Compound & Symmetry & Case & Theory & Remark & Result \\
\hline
clean RuAl(110) slab & - & surface Ru atom (bonded to 6 Al and 4 Ru, and to S of the adsorbate; 0.1 Å above the adsorbate-free surface's top heavy atom; one of 2 alike) beside intact adsorbed EtSH, coverage 1.00 × 10¹⁴ cm⁻² & r2SCAN ΔSCF on r2SCAN+rVV10 geometries & its lab check passed, but had no case like this; its calibration, in a metal, may not carry over; at best metastable, as a reacted form is lower & Ru 3d5/2 core-level binding energy (CLBE, Fermi-level reference, aligned to one measured peak) 278.89 eV \\
amorphous In-Ga-O with In:Ga = 1:1 & - & O atom (bonded to 3 In at 2.06 to 2.14 Å), defect-free quenched configuration #4 & HSE06 on r2SCAN geometries & such values missed their lab check; a learned potential made the glass & electric quadrupole coupling constant C_Q of the O-17 nucleus 4.26 MHz \\
molybdenum & No. 229 & suspended 0.86 nm diameter [111]-oriented nanowire, 10 atoms per unit cell & PBEsol on rescaled r2SCAN geometries & functionals differ widely on its moments & DOS at E$_{F}$ 1.51 states/(eV atom) \\
gas-phase reaction Al(CH3CH(CH2)CH3)2(CH2CHCH2) → Al(CH3CH(CH2)CH3)(CH2CHCH2)(CH3) + CH3CHCH2 & - & - & transition-state theory on r2SCAN-D4//PBE0-D3(BJ) with Lindemann falloff & the same calculation in ωB97M-V missed its lab check on main-group rates; a bond opens before this saddle, over an unknown barrier & lg(k$_{upper}$ / s⁻¹) at 300 °C, 100 Pa of N$_{2}$ 0.4 \\
HMe-amd adsorbed on Ni-terminated δ-Ni2Si(100) (axes b < a < c) & - & HMe-amd: N,N'-dimethylacetamidine & r2SCAN+rVV10//rev-vdW-DF2 & the same calculation in rev-vdW-DF2 missed its lab check on binding energies & harmonic free energy of adsorption at 10 Pa and 200 °C -0.76 eV; harmonic free energy of adsorption at 10 Pa and 300 °C -0.47 eV; harmonic free energy of adsorption at 10 Pa and 400 °C -0.18 eV \\
adlayer of atomic N on N-terminated ε-TaN(10-11) & - & slab area 1.12 × 10⁻¹⁴ cm² per cell & rev-vdW-DF2 & not checked against measurements; the surface itself rearranges & mean reaction energy per adsorbate for forming the adlayer from N$_{2}$(g), at 7.1 nm⁻² -0.47 eV; mean reaction energy per adsorbate for forming the adlayer from N$_{2}$(g), at 10.7 nm⁻² 0.16 eV \\
the reaction Al(CH3)F* → Al(CH3)* + F* on Al/Ni-terminated NiAl(110) & - & - & harmonic transition-state theory on optB88-vdW//rev-vdW-DF2 & the same calculation in rev-vdW-DF2 missed its lab check on barriers & log10 of the rate constant of the forward reaction in s⁻¹ at 200 °C 5.6; log10 of the rate constant of the forward reaction in s⁻¹ at 300 °C 7.1; log10 of the rate constant of the forward reaction in s⁻¹ at 400 °C 8.0; log10 of the reverse rate constant in s⁻¹ at 300 °C, per site at unit coverages 13.1 \\
the gas-phase dissociative ionization e⁻ + InFCl → InF⁺ + Cl + 2 e⁻ & - & - & ωB97M-V//ωB97X-D3(BJ) & not checked against measurements & 0 K thermochemical threshold energy 11.74 eV \\
gas-phase reaction Ir(MeCp)(CO)2 + H2 → IrH(CO)2 + MeCpH & - & - & PBE0-D3(BJ) & - & modulus of the imaginary harmonic frequency of the transition structure 1155 1/cm; H···H separation in the TS geometry for the bond undergoing cleavage 1.162 angstrom; transition-state Ir-C bond length (bond being broken) 2.859 angstrom; C···H separation in the TS structure for the nascent bond 1.486 angstrom; Ir···H separation in the TS structure for the nascent bond 1.674 angstrom \\
3C-carborundum & - & Sr-for-Si substitution & DFT (r2SCAN) & this charge state isn't settled & closest strontium–carbon distance, charge state +2 2.32 angstrom; Δr(Sr) from the lattice site, q = +2 0.04 angstrom \\
the reaction MoO2Cl2* + H* → MoO2Cl* + HCl* on Si-terminated tetragonal MoSi2(112) & - & - & harmonic transition-state theory on RPBE//rev-vdW-DF2 & the surface itself rearranges; a lower path, on which other bonds change too, may exist; only an estimate, as no saddle converged & log10 of the reverse rate constant in s⁻¹ at 300 °C, per site at unit coverages -4.4 \\
diamond cubic elemental silicon & No. 227 & substitutional Bi atom neighboring a substitutional C atom, charge +1, C3v symmetry, local vibrational mode: the only one, 2-fold degenerate & RPBE at r2SCAN's lattice & - & harmonic vibrational frequency (64-site supercell, single k-point) 631 1/cm \\
surface reaction AlH$_{2}$(N(CH$_{3}$)$_{3}$)(ads) → AlH$_{2}$(ads) + N(CH$_{3}$)$_{3}$(ads) on W(110) & - & - & RPBE//rev-vdW-DF2 & - & activation energy from the adsorbed reactant 1.16 eV \\
substrate-free MoS$_{2}$ monolayer with sulfur vacancies on 1/16 of its top-face S sites and adsorbed ClF$_{3}$ & - & adsorbed without dissociation, 0.72/nm² & rev-vdW-DF2//r2SCAN+rVV10 & not checked against measurements; at best metastable, as a reacted form is lower in r2SCAN+rVV10 & adsorbate binding energy E$_{b}$ (more negative = stronger binding) -0.41 eV \\
HNEt2 adsorbed on hydroxylated α-Al2O3(0001), with 15.3 bridging OH per nm² & - & adsorbed without dissociation, 0.73/nm² & r2SCAN+rVV10 & - & net charge of the adsorbed species by Bader partitioning 0.03 e; adsorption-induced vacuum level shift -0.18 eV \\
amorphous In-Ga-Zn-O (In:Ga:Zn = 4:1:1) & - & O atom (of those within 4 Å) whose 1s level changes most at an O vacancy (charge 0) & HSE06 on r2SCAN geometries & such values missed their lab check; a learned potential made the glass; some sites may ionize in a larger cell; some sites aren't minima in HSE06; some sites include a lasting rearrangement of the glass & average absolute ¹⁷O quadrupole coupling constant C_Q for 12 sites 3.72 MHz; lower end of the range of ¹⁷O C_Q magnitudes across 12 sites 1.13 MHz; 12-site maximum of the magnitude of C_Q = eQV_zz/h for O-17 5.94 MHz; site-to-site variation in the absolute ¹⁷O quadrupole coupling constant C_Q (1σ, 12 sites) 1.50 MHz \\